Formula & Space group & Case & Method & Remark & Result \\
\hline
4H-silicon carbide & P63mc & Cu interstitial (Cu_i), 4H, q = +1, n_def = 1×10²⁰ cm⁻³, without phonon-carrier scattering, isotropic average & r2SCAN + T-matrix and Boltzmann transport & this method missed its lab check on dopants that give free carriers; the defect's scattering is probably a little low & 300 K lattice thermal conductivity with phonon MFPs boundary-limited to 20 nm 25.5 W/m-K; 300 K lattice thermal conductivity with phonon MFPs boundary-limited to 100 nm 55.1 W/m-K; 300 K lattice thermal conductivity with phonon MFPs boundary-limited to 1000 nm 93.8 W/m-K \\
zinc-blende gallium arsenide & F-43m & H substitutional on As (HAs), q = +2, H relaxed off-site, no electron–phonon scattering, defect density 1e20 cm⁻³ & HSE06 (partly with r2SCAN force constants) + T-matrix and Boltzmann transport & the same calculation in r2SCAN missed its lab check on dopants that give free carriers; the defect's scattering is probably a little low; rough, as an atom is too loosely held to be harmonic & 300 K lattice thermal conductivity with phonon MFPs boundary-limited to 20 nm 4.59 W/m-K; 300 K lattice thermal conductivity with phonon MFPs boundary-limited to 100 nm 7.22 W/m-K; 300 K lattice thermal conductivity with phonon MFPs boundary-limited to 1000 nm 10.2 W/m-K \\
wurtzite AlN & P63mc & V on Al's site, neutral, 2 unpaired electrons, averaged over directions & HSE06 (partly with r2SCAN force constants) + T-matrix and Boltzmann transport & the same calculation in r2SCAN missed its lab check; leaves out scattering by the defect's spin or reorientation & κph (T = 300 K, n_def = 1 × 10¹⁷ cm⁻³) 340 W/m-K; lattice thermal conductivity (LTC) with 1 × 10^18 defects/cm^3 at T = 300 K 335 W/m-K; lattice thermal conductivity at 300 K for a defect concentration of 1 × 10¹⁹ cm⁻³ 301 W/m-K; lattice thermal conductivity κL (300 K, 1e20 defects/cm³) 195 W/m-K; 300 K lattice thermal conductivity at a defect density of 1E21 cm-3 81.6 W/m-K \\
beta-gallium oxide & - & C substitutional on O (CO), C off-center from the threefold O site adjoining two tetrahedrally coordinated Ga, akin to an interstitial–vacancy complex, charge state +4, direction-averaged, excluding scattering by free carriers & HSE06 (partly with r2SCAN force constants) + T-matrix and Boltzmann transport & the same calculation in r2SCAN missed its lab check on dopants that give free carriers; the defect's scattering is probably a little low; rough, as an atom is too loosely held to be harmonic & κph (T = 300 K, n_def = 1 × 10¹⁷ cm⁻³) 16.2 W/m-K; lattice thermal conductivity (LTC) with 1 × 10^18 defects/cm^3 at T = 300 K 15.8 W/m-K; lattice thermal conductivity at 300 K for a defect concentration of 1 × 10¹⁹ cm⁻³ 13.9 W/m-K; lattice thermal conductivity κL (300 K, 1e20 defects/cm³) 7.78 W/m-K; 300 K lattice thermal conductivity at a defect density of 1E21 cm-3 2.59 W/m-K \\
alpha-alumina & - & Fe substitutional on Al (FeAl), neutral defect with 5 unpaired electrons, concentration 1 × 10²⁰ cm⁻³, directionally averaged & r2SCAN + T-matrix and Boltzmann transport & this method missed its lab check; leaves out scattering by the defect's spin or reorientation & 300 K lattice thermal conductivity with phonon MFPs boundary-limited to 20 nm 12.1 W/m-K; 300 K lattice thermal conductivity with phonon MFPs boundary-limited to 100 nm 19.7 W/m-K; 300 K lattice thermal conductivity with phonon MFPs boundary-limited to 1000 nm 29.0 W/m-K \\
ZnInGaO4 & R3m & S on O's site, ordered model, (1 Ga + 3 Zn)-coordinated O site, neutral, averaged over directions & HSE06 (partly with r2SCAN force constants) + T-matrix and Boltzmann transport & the same calculation in r2SCAN missed its lab check; the real, disordered material conducts heat much less well & κph (T = 300 K, n_def = 1 × 10¹⁷ cm⁻³) 25.4 W/m-K; lattice thermal conductivity (LTC) with 1 × 10^18 defects/cm^3 at T = 300 K 25.3 W/m-K; lattice thermal conductivity at 300 K for a defect concentration of 1 × 10¹⁹ cm⁻³ 24.8 W/m-K; lattice thermal conductivity κL (300 K, 1e20 defects/cm³) 22.0 W/m-K; 300 K lattice thermal conductivity at a defect density of 1E21 cm-3 15.5 W/m-K \\
cubic diamond (carbon) & - & substitutional Ba (BaC), neutral, defect concentration 1 × 10²⁰ cm⁻³ & PBEsol (partly with r2SCAN force constants) + T-matrix and Boltzmann transport & the same calculation in r2SCAN missed its lab check; from a small supercell, whose images affect the defect strongly & LTC at 300 K with the defect modelled solely by its mass difference ΔM 514 W/m-K; κ_lat at 300 K with the defect modeled as a pure force-constant perturbation 727 W/m-K \\
monoclinic HfO2 & P21/c & Fe on Hf's site, charge -1, 5 unpaired electrons, no free-carrier scattering, 1e20 defects/cm³, averaged over directions & r2SCAN + T-matrix and Boltzmann transport & this method missed its lab check on dopants that give free carriers; leaves out scattering by the defect's spin or reorientation; the host's anharmonic force constants fit less well than usual & LTC at 300 K with the defect modelled solely by its mass difference ΔM 12.4 W/m-K \\